Computed values

Pd₃In₂ (R3̄m, no. 166) was studied in a learned potential, on a structure that the potential relaxed and DFT didn't, where its volume by a learned potential, on a structure that it relaxed and DFT didn't equals 18.08 Å³ per atom, its formation energy by a learned potential, on a structure that it relaxed and DFT didn't equals -0.565 eV per atom and its energy above rivals by a learned potential, on a structure that it relaxed and DFT didn't equals 71 meV per atom.